| compound | case | method | remark | result |
|---|---|---|---|---|
| AlAs:C (F-43m, N_C = 3.4×10²⁰ cm⁻³, 1.56% of As sites) | periodically repeated neutral dopants, lattice constants fixed at the undoped r2SCAN values | DFT (r2SCAN) | the same calculation in HSE06 missed its lab check | relative SOC shift of the hole optical mass in the pristine crystal under equivalent rigid-band hole doping 24 % |
| F-doped α-Ga2O3 (R-3c) with 4.17% of the O sites substituted (2.6×10²¹ cm⁻³) | periodically repeated neutral dopants, lattice constants fixed at the undoped r2SCAN values | DFT (r2SCAN) | the same calculation in HSE06 missed its lab check | relative change in optical effective mass due to spin-orbit coupling for the undoped host with rigid bands at the same electron density 0.0 % |